crystal	space group	system	functional	substitutional energy [eV]
MgAg3	I4/mmm	Cu substituting for Mg, 1 in 8	DFT (PBEsol)	1.10